Computed values

* Fm-3m PaN(111) on P6/mmm TiB2(0001): r²SCAN+rVV10 work of separation per unit area 5.41 J/m², minimum interfacial distance 2.42 Å, work function difference (PaN minus TiB$_2$) -2.98 eV
* Pt (111)/BaO-ended BaSnO$_3$ (001): r²SCAN+rVV10 (remark: this method failed a lab check: a work of adhesion's change between two substrates) interface separation energy 0.870 J/m², W$_{ad}$ (capped at 2γ_metal) 0.872 J/m², contact angle (CA) 126 deg